| Formula | Symmetry | System | Functional | Remark | Maximum zone-center phonon frequency (no LO-TO splitting) [cm^-1] |
|---|---|---|---|---|---|
| Cs₆ZnSnTe₆ | Cm | - | PET-OMat-S+D3(BJ) (machine-learned potential) | without LO-TO splitting | 191 |
| L1₀-ordered AuAg | - | -0.5% isotropic strain within the (100) plane | SevenNet-l3i5 (machine-learned potential) | without LO-TO splitting | 151 |